[GGA-PBEsol] InGa3N3As [#156], -1.2% strain applied along the [0001] axis: density of states N(E) averaged over approximately E_F ± 0.2 eV = 0.113 states/eV per atom, strain energy per atom = 1.369 meV per atom, tension-positive uniaxial stress = -2.197 GPa
[WC] In2AlAsSb2 [#119]: average volume per atom = 30 Å^3/atom
[PW91] W3MoTe8, sheet: ionization potential = 4.8 eV
[SevenNet-l3i5 (machine-learned potential)] zinc-blende GaSb [F-43m], -1% biaxial strain in the (001) plane: strain energy per atom = 0.834 meV per atom, mean in-plane normal stress in the tension-positive convention = -0.460 GPa
[rev-vdW-DF2] PbNiCl4 [#12], (100) in-plane biaxial strain of -3%: magnetic moment per atom = 0.3 μ_B/atom
[vdW-DF2] K3CrF7 [#127], antiferromagnetic order between adjacent (100) planes: magnetic moment per atom = 0.0 μ_B/atom
[SevenNet-0+D3(BJ) (machine-learned potential)] LuSbO4 [#18]: bulk modulus B_0 = 159 GPa
[GGA-PBE] Y2V2Rh3Al7 [Cmcm]: largest atomic spin magnetic moment = 1.090 μB
[MACE-MPA-0 (machine-learned potential)] In4PAs2Sb [#8]: average volume per atom = 30 Å^3/atom
[r²SCAN] Y2Te2S, ultrathin sheet (remark: doubtful: it includes the strain energy of another functional's geometry): formation enthalpy = -1.8 eV atom⁻¹
[DFT-LDA] B2 lanthanum monotelluride: density of states N(E) averaged over approximately E_F ± 0.2 eV = 0.919 states/eV per atom, mean magnitude of the group velocity on the Fermi surface = 4.143 10⁵ m/s, isotropic shear modulus μ (Hill approximation) = 35.75 GPa, VRH-averaged elastic modulus E = 91.62 GPa, energy relative to the rock-salt phase = 93.08 meV per atom, VRH Poisson's ratio = 0.282
[GGA-PBE] In4Ga2As3Sb3 [#156]: formation enthalpy = -0.2 eV atom⁻¹
[PET-OMAD-S+D3(BJ) (machine-learned potential)] CdBe3SSe3 [#160]: lowest zone-centre optic mode frequency (negative when imaginary) = 78.19 cm⁻¹
[revTPSS] AgGaOS [#160]: density of states N(E) averaged over approximately E_F ± 0.2 eV = 0.112 states/eV per atom
[GGA-PBE] rhombohedral neodymium aluminate: largest atomic spin magnetic moment = 2.830 μB
[r²SCAN] TaMoN2 [P3m1]: density of states N(E) averaged over approximately E_F ± 0.2 eV = 0.611 states/eV per atom, mean magnitude of the group velocity on the Fermi surface = 2.931 10⁵ m/s
[SCAN] LaBiAl2O6 [#164]: electron band mass = 0.48 mₑ
[DFT-LDA] MnCo2Al [#139]: density of states N(E) averaged over approximately E_F ± 0.4 eV = 0.867 states/eV per atom, largest atomic spin magnetic moment = 2.438 μB
[PBE+D3(BJ)] SbNbCl8 [#12], P = 1 GPa: longest Nb–X distance (X = first-shell neighbor) = 2.530 Å, volumetric change = -5.586 %
[PET-OMat-S (machine-learned potential)] InGa3O6 [Cm]: average volume per atom = 12 Å^3/atom
[DFT-LDA] TiSnTe4 [#10], P = 4 GPa: density of states N(E) averaged over approximately E_F ± 0.2 eV = 0.503 states/eV per atom
[GGA-PBEsol] Sn2GeSiO8 [#5], (001) in-plane biaxial strain of -1.5%: electron band mass = 0.45 mₑ
[GGA-PBEsol] ScCuOTe [#25], (001) in-plane biaxial strain of +3%: strain energy per atom = 18.92 meV per atom, mean in-plane normal stress in the tension-positive convention = 5.600 GPa
[MACE-MPA-0 (machine-learned potential)] B2NAs [#187] (remark: doubtful: it includes the strain energy of another functional's geometry): formation enthalpy = 0.7 eV atom⁻¹